DFT results

* Bi2GeS2Te2 [I-4m2], at 6 GPa: PBEsol calculated band gap 0.0 eV
* Ag2NiSn [Fm-3m]: PW91 calculated band gap 0.0 eV
* PtPdNi2Si2 (platinum palladium nickel silicide) [P3m1]: rSCAN calculated band gap 0.0 eV
* Sc2TaBiO8 (scandium tantalum bismuth oxide) [I-4], on the lattice of Sc2TaNbO8: vdW-DF2 calculated band gap 1.8 eV